Simulation summary

H/Si0.5Ge0.5(100)-(2×1) at a coverage of 1 H per dimer atom, recoil ejection of GeH from the surface, kick along the outward normal to the group GeH as a whole, which has 2 Ge-Ge and 1 Ge-Si bonds to the surface and whose Ge lies 1.45 Å below the highest atom, 1.22 nm² cell at 0 K, one trajectory after a recoil of 8.735 eV
functional: r²SCAN molecular dynamics
height gain of the GeH after 10.65 fs: 0.500 Å
height gain of the GeH after 22.46 fs: 1.01 Å
height gain of the GeH after 36.44 fs: 1.51 Å
height gain of the GeH after 52.53 fs: 2.00 Å
height gain of the GeH after 72.01 fs: 2.53 Å
height gain of the GeH after 93.03 fs: 3.02 Å